| formula | symmetry | case | theory | remark | result |
|---|---|---|---|---|---|
| the reaction RuO4* → RuO3* + O* on Al-terminated RuAl(100) precovered with 2.8 CH3CH(CH2)CH3 per nm² | - | 1.07 nm² cell | optB88-vdW//rev-vdW-DF2 | the same calculation in rev-vdW-DF2 missed its lab check on clean surfaces' barriers; the surface itself rearranges; the layer rearranges into a higher form than its reference, and a lower one may exist; the barrier may be too high, as the path starts above the reactants' lowest state; no saddle, and the path may rise further | energy barrier of the proposed pathway from the adsorbed reactant 0.86 eV |
| reactant complex of the gas-phase reaction Si(CH3)3(N(CH3)2) + HOSiH2OSiH2OH → Si(CH3)3(OSiH2OSiH2OH) + HN(CH3)2 | - | singlet; second reactant: a molecular model of a pair of neighbouring silanols; surface modeled: silica | ωB97X-D3(BJ) | - | ΔS(298 K, 1 bar) relative to separated reactants -196.6 J/(mol K); Hirshfeld group charge Q of the atoms originating from the first reactant 0.16 e |
| clean tungsten (110) surface | - | reaction OctSH → C8H17S* + H* (by S-H scission; OctSH = 1-octanethiol), 1.48 nm² surface unit cell | RPBE//r²SCAN+rVV10 | r2SCAN+rVV10 missed its lab check on barriers; crowded by its periodic images | barrier height measured from the adsorbed state 0.07 eV; saddle-point energy relative to the isolated reactants -0.24 eV |
| B-doped silica glass with B/Si = 4/15 (simulated as Si30B8O72) | - | reaction B-O + HF → B-F + H-O of one molecule with one B-O bond, at a single typical bond 1.36 Å long, where the attacked boron has 3 B–O bonds and the leaving oxygen has 1 O–B and 1 O–Si bonds 143° apart | r²SCAN on r²SCAN+rVV10 geometries | barely checked against measurements; the glass is a bond-switching model; probably about 0.2 eV too low, to judge by coupled cluster on molecules | reaction barrier measured from the free molecule and the empty glass 0.80 eV; E_act with respect to the molecule's most favorable state next to the bond 1.09 eV |
| SiCl2I2(a) → SiCl2I(a) + I(a) on the Si-terminated (111) face of NiSi2 | - | - | RPBE//rev-vdW-DF2 | the reactant is unbound in this method, so this means little | transition-state energy relative to the adsorbed reactant 0.59 eV |
| aqueous-phase deprotonation step [WO2Cl2(H2O)2] → [WO2Cl2(OH)(H2O)]⁻ + H⁺ | - | - | ωB97M-V/SMD//B3LYP-D4 with 12 explicit outer waters | this method missed its lab check; the method's mean absolute error on like measurements is 1.6 log units | pK_a at 25 °C -2.4; standard free energy of reaction (ΔG°_r, 25 °C) -13.6 kJ/mol |
| SiO2(101) surface in the α-cristobalite phase with a silanol number of 4.9 OH/nm² (single silanols) | - | etch step (*O)SiF3 + HF(g) → *OH + SiF4(g) (HF breaking the last Si-O back bond), 1.63 nm² supercell | rev-vdW-DF2//r²SCAN+rVV10 | r2SCAN+rVV10 missed its lab check on barriers | barrier height ΔE‡ above the adsorbed pre-reaction complex 1.15 eV; ΔETS vs. isolated reactants 0.58 eV; backward activation energy Ea,b (adsorbed products as reference) 0.90 eV |
| ordered Sc0.125Al0.875N | Cm, monoclinic | Cl_{i} center, ordered alloy | DD-RSH-CAM | a lower state may be missing; not converged with the cell's size; this method missed its lab check on levels | PL band width W(300 K) for hole capture by the -1 state 0.71 eV |
| the gas-phase reaction CoF2 + SiH4 → CoHF + SiH3F | - | - | ωB97M(2)//PBE0-D3(BJ) | not checked against measurements; oxidative addition wasn't searched | HTS − ΣH(separated reactants) at 298 K, one step 24.9 kJ/mol |
| AlH(CH3)2* + ScBr3* → AlH(CH3)2Br* + ScBr2* on Al3Sc(111) (Al/Sc termination) | - | - | r²SCAN+rVV10//rev-vdW-DF2 | this method puts whole depositions too far uphill | ΔE_rxn (species adsorbed separately) 0.92 eV |
| interstitial H near the interface of amorphous HfO2 on amorphous InGaZn4O7 | - | 6.4 Å into the amorphous InGaZn4O7 from interface 2, bonded to 1 O at charge +1, bonded to 1 Ga at charge -1 | TASK | one site in one model; one charge is only metastable; the glass itself may hold the carrier; the same calculation in HSE06 missed its lab check | Et − Ev (+1/-1), a-InGaZn4O7 2.78 eV |
| clean ruthenium (0001) surface | - | inhibitor layer of iodoethane (bound by EtI → C2H4* + I* + ½ H2), 1.57 nm² surface unit cell | r²SCAN+rVV10 | this method missed its lab check on layers' densities and losses; the first product reacted further | saturation density of molecules, until sites are exhausted or further molecules bind over 1.9 eV more weakly than the first 2.5 molecules per nm² |
| wurtzite gallium mononitride | - | (O_{N}–Va_{Ga}) defect complex, charge +1, spin 3/2, about Cs symmetry, nucleus: Ga with 4 N at 1.93 to 1.95 Å, 1.93 Å from the atom with the most spin | DD-PBE0 on HSE06 geometries | a state with opposed spins is lower; the ground state is unsure; the isotropic part lacks core polarization | Fermi contact term for ⁶⁹Ga -32.2 MHz; dipolar hyperfine coupling T(⁶⁹Ga) (A∥ = A_iso + 2T) 0.28 MHz |
| reaction of adsorbed Si2H6 with adsorbed Cl to give adsorbed SiH3SiH2 and HCl on silicon-terminated IrSi(011) (lattice constants b < a < c) | - | - | RPBE//rev-vdW-DF2 | not checked against measurements; an adsorbate has partly split | ΔE_rxn (species adsorbed separately) -0.49 eV |
| hydrolytic cleavage of the Si-Si bond of SiH2(OH)-SiH2SiH3 in liquid water (cluster model for Si) | - | direct reaction in pure water with 3 more waters included explicitly, no intermediate adduct | ωB97M-V/SMD//B3LYP-D4 | this method missed its lab check; the change with temperature is unreliable | ΔG‡ at 80 °C (maximum rise in G from the reactants or any prior minimum) 99.8 kJ/mol; per-bond log10 TST rate (rate in s⁻¹) in water alone at T = 80 °C -1.9; ΔG‡ at 160 °C (maximum rise in G from the reactants or any prior minimum) 112.8 kJ/mol; per-bond log10 TST rate (rate in s⁻¹) in water alone at T = 160 °C -0.6 |
| cubic boron monoarsenide | F-43m, cubic | Al_{B} center, neutral charge state | r2SCAN | - | off-center displacement of Al 0.00 Å |
| metallic silver (Ag) | Fm-3m, cubic | migration of a substitutional Al impurity atom into a neighboring V_Ag, hop length 2.9 Å, hop vector (0, 0.5, 0.5) in units of the lattice vectors a, b, c | PBEsol | not checked against measurements | energy barrier Eb 0.52 eV |
| SiN:H (amorphous, H content 20 at.%, model Si44N62H26) | - | one Ne atom, at the minimum-energy site of one simulation cell, centre 2.12 Å from the closest atom of the guest-free glass, closest contact Ne···H = 2.16 Å | PBE0-D3(BJ) on r²SCAN+rVV10 geometries | not checked against measurements; the glass is a bond-switching model | ΔE_sol (free gas → dissolved state, negative if exothermic) 0.08 eV |
| amorphous InGaZnO4 | - | O atom (bonded to 2 In and 1 Ga; 3.08 Å from the defect) at interstitial H (charge -1; as a hydroxyl; nearest metals Zn at 2.4 Å, Ga at 2.6 Å, In at 2.6 Å, In at 2.9 Å and Zn at 3.2 Å) | r2SCAN | such values missed their lab check; a learned potential made the glass; it may ionize in a larger cell; metals trap two of the electrons, and in HSE06 such forms are almost never as stable as charge +1; includes a lasting rearrangement of the glass | oxygen-17 quadrupolar coupling C_Q 3.58 MHz; asymmetry parameter η of the electric field gradient tensor 0.63 |
| product complex of the gas-phase reaction Zr(N(CH3)2)4 + SiH(NH2)3 → ZrH(N(CH3)2)3 + Si(NH2)3(N(CH3)2) | - | singlet; second reactant: a molecular model of a hydride on nitride; surface modeled: silicon nitride | ωB97X-D3(BJ) | - | Si–N separation for the bond created by the reaction 1.82 Å; silicon-nitrogen bond order from Mayer analysis for the bond that the reaction forms 0.84 |
| Si2N2O | Cmc21 | vacancy of O next to a vacancy of O, charge -1, spin 1/2, about Cs symmetry, nucleus: N with 3 Si at 1.72 to 1.76 Å, 1.76 Å from the atom with the most spin, mean of 2 alike | HSE06 | - | p-orbital spin population in the atom's PAW sphere 0.005 electrons |
| acetic acid adsorbed on hydroxylated wurtzite ZnO(10-10), with 3.0 terminal OH, 3.0 bridging OH and 3.0 H2O per nm² | - | coverage 0.75 per nm², intact | RPBE-D3//r²SCAN+rVV10 | not checked against measurements; at best metastable, as a reacted form is lower in r2SCAN+rVV10 | electronic adsorption energy ΔE_ads, exothermic negative -0.70 eV |
| surface reaction CH2CC_ads → CHCC_ads + H_ads on NiSi(111), Ni/Si termination | - | - | rev-vdW-DF2 | this method missed its lab check | transition-state energy relative to the adsorbed reactant 0.78 eV |
| amorphous In-Ga-Zn-O (In:Ga:Zn = 1:1:4) | - | Ga atom (bonded to 4 O at 1.81 to 1.84 Å), sample 2, generated by quenching, no defect introduced | r2SCAN | such values missed their lab check; a learned potential made the glass | C_Q (e²qQ/h) of ⁷¹Ga -11.4 MHz; asymmetry parameter η of the electric field gradient tensor 0.36 |
| Hf | P63/mmc | Cu migration by the interstitial mechanism | PBEsol on r²SCAN geometries | not checked against measurements; a lower path may be missing; activation energies built on it missed their lab check | activation energy for migration in the [001] direction 0.44 eV; Em (3D), upper bound 0.44 eV |
| two-atom system of uncharged Mo and Os in free space | - | lowest electronic state found, unrestricted calculation | scalar-relativistic r²SCAN | spin-contaminated, so the true ground state's may differ | net unpaired electron count at an internuclear distance of 0.35 Å 0.00; net unpaired electron count at an internuclear distance of 0.4 Å 0.00; net unpaired electron count at an internuclear distance of 0.8 Å 2; net unpaired electron count at an internuclear distance of 1.2 Å 0.00; net unpaired electron count at an internuclear distance of 2 Å 2 |
| interstitial H near the amorphous-SiO2-on-amorphous-InGaZnO4 interface (model 2) | - | 3.5 Å inside a-InGaZnO4 from interface 2, coordinated by 1 O (q = +1) or by 1 Ga and 1 In (q = -1) | HSE06 | one site in one model; not converged with the cell's size; a charge may be bound only by the small cell; its depth differs with its charge; this method missed its lab check | disproportionation energy U_eff for 2 D^q → D^(q+1) + D^(q−1), q = 0 -5.92 eV |
| fluorinated m-ZrO2(001), with 7.5 bridging F per nm², after adsorbing 0.9 HF per nm² | - | reaction HF(g) → HF(surface, split or whole), surface unit cell of 1.07 nm² | RPBE//r²SCAN+rVV10 | not checked against measurements | average reaction energy from zero to this coverage -0.85 eV |
| SiO2 on Si0.75Ge0.25(110) strained to Si | - | Si dangling bond (backed by three Si, a centre of the Pb family) near the interface, 0.7 Å into the Si0.75Ge0.25 from interface 2, total charge 0, reaction: Si• + H2 → Si-H + H | r²SCAN+rVV10 + transition-state theory with a kT/h prefactor | one path at one site in one model; the released atom ends up bonded, not free; the same calculation in HSE06 missed its lab check | log10 of the ZPE-corrected forward rate constant in s⁻¹ at 125 °C 2.0; log10 of the ZPE-corrected forward rate constant in s⁻¹ at 400 °C 6.7; log10 kr (s⁻¹, ZPE-corrected, T = 125 °C) 6.9; log10 kr (s⁻¹, ZPE-corrected, T = 400 °C) 9.6 |
| O atom adsorbed on Ir(111) at a F precoverage of 13.6 nm⁻² | - | 1.03 nm² surface supercell | RPBE//rev-vdW-DF2 | the same calculation in rev-vdW-DF2 missed its lab check on clean surfaces | E_form using H2O gas and H2 gas as references 1.92 eV; change in adsorption energy relative to the clean surface (positive = weaker binding) 1.07 eV |
| the aqueous cleavage of the Si-N bond of Si(NH2)2(OH)-NHSiH3 (a cluster model of silicon nitride) by OH⁻ with N(CH3)4⁺ | - | 3 further explicit waters, etchant at 1 mol/L, its parts already together, associative path | ωB97M-V/SMD//B3LYP-D4 | this method missed its lab check; ωB97M-V's Si-N barriers are far below those from measured etch rates | gas-phase electronic term ΔE‡_gas of the Gibbs energy of activation at 25 °C 63.8 kJ/mol; ΔΔG‡_solv (continuum model, 25 °C) -11.0 kJ/mol; vibrational zero-point term in the activation Gibbs energy at T = 25 °C -1.9 kJ/mol; thermal enthalpy contribution to the Gibbs free energy of activation at 25 °C -6.0 kJ/mol; entropic contribution (−TΔS‡) to the Gibbs free energy of activation at 25 °C 13.7 kJ/mol |
| dissociation of adsorbed Cu(C2H5) into Cu(C2H4)* and H* on Al-terminated θ-CuAl2(001) | - | - | harmonic transition-state theory on rev-vdW-DF2 | this method missed its lab check on barriers; the barrier may be too low, as DFT didn't follow the whole path | log10 k_fwd (s⁻¹) at 200 °C 4.8; log10 k_fwd (s⁻¹) at 300 °C 6.1; log10 k_fwd (s⁻¹) at 400 °C 7.1; log10 kb (s⁻¹ per site, unit coverages) at 300 °C 7.5 |